| Crystal | Symmetry | System | Theory | Result |
|---|---|---|---|---|
| Mn3STe2 | No. 156 | - | MS1 | magnetic moment per atom 2.5 μB per atom |
| AgF6Ru | No. 148 | +2.4% strain along the [0001] axis, no transverse cell relaxation | GGA-PBEsol | magnetic moment per atom 0.4 μB per atom |
| AgMnS4Ti | No. 74 | (001) in-plane biaxial strain of +3%, no out-of-plane cell relaxation | r²SCAN | magnetic moment per atom 0.0 μB per atom |
| C2Cl4N3P | Cmcm | - | r2SCAN+D3(BJ) | theoretical Eg^dir 3.985 eV |